First-principles data

KAgCu6O4 (space group R-3m) was studied in PW91 (remark: doubtful: it includes the strain energy of another functional's geometry), where its energy of mixing from AgCu3O2 and KCu3O2 in the R-3m structure equals 23.53 meV/atom. Within PW91, a neutral oxygen interstitial (O_i) in eta-Zr4Ru2N (28-site supercell, all Δμ = 0 relative to the elemental phases) (remark: doubtful: it includes the strain energy of another functional's geometry) is found to have a formation energy of -4.65 eV. LaLuY2O6 (space group Pm) was studied in SevenNet-l3i5 (machine-learned potential), where its formation energy equals -3.49 eV/atom. Within r2SCAN meta-GGA, a neutral tantalum-site vacancy (V_Ta) in Si2 Ta1 (space group #153) (cell size N_atoms = 27) is found to have a mean outward shift of the defect site's first shell of neighbours of -0.075 Å and a largest shift of a host atom of 0.173 Å. monoclinic KO3Cl (010) (space group #11) (11.2 Å thick layer) was studied in PBE0@PBE, where its ionization potential equals 8.21 eV. Within DFT (PBEsol), neutral cadmium on the tellurium site (Cd_Te) in Cd1 Te1 (space group #156) (cell size N_atoms = 36) (remark: doubtful) is found to have a net spin moment of the cell of 0.247 μB and a largest spin moment on one atom of 0.032 μB. Within DFT (PBE), Ge1 Tl1 Y1 (010) (space group #63) (20.7 Å thick layer) is found to have a mean distance to the nearest neighbour of 2.979 Å, a distance between the film's outermost nuclei of 18.65 Å and a shortest distance between two atoms of 2.901 Å. Within PET-OMat-S (machine-learned potential), Al1 As6 Ga2 In3 (space group #1) is found to have a bulk modulus of 54 GPa. Co1 Ge1 Ni1 Si1 (space group #11) was studied in DFT-LDA, where its density of states within about 0.2 eV of the Fermi level equals 0.402 states/eV per atom. A substitutional zirconium impurity at the hafnium site (Zr_Hf) in Hf1 Mo1 N2 (space group #156) (1 out of 9) was studied in DFT (PBEsol), where its lattice constant a equals 2.976 Å, its lattice constant c equals 5.503 Å, its mean distance from the doped site to its 6 nearest neighbours equals 2.275 Å and its change in volume per atom equals 0.186 %. Within DFT-LDA, a neutral germanium self-interstitial (Ge_i) in C3 Ge1 Si4 (space group #38) (cell size N_atoms = 48) is found to have a density of states within about 0.4 eV of the Fermi level of 0.086 states/eV per atom. Within PET-OMat-S (machine-learned potential), Ga1 In1 S3 (11-20) (space group #161) (6.4 Å thick layer) is found to have a surface energy of 0.22 J/m2. Within DFT-LDA, TiNiSi2 (space group P4/mmm) is found to have a density of states within about 0.4 eV of the Fermi level of 0.497 states/eV per atom. Within DFT (PBEsol), Ge1 Li2 Pb1 S4 (100) (space group #121) (6.5 Å thick layer) is found to have a surface energy of 0.40 J/m2. A substitutional bismuth impurity at the tellurium site (Bi_Te) (site 5 of 5) in Cu1 Ga1 Sb2 Te5 (space group #156) (1 out of 20) was studied in SevenNet-0 (machine-learned potential) (remark: doubtful: it includes the strain energy of another functional's geometry), where its substitution energy equals 0.50 eV. Au1 Pd1 (space group #166) (+1% biaxial strain in the (0001) plane ({111} of the parent cubic lattice)) was studied in DFT-LDA (remark: doubtful), where its density of states within about 0.4 eV of the Fermi level equals 0.687 states/eV per atom.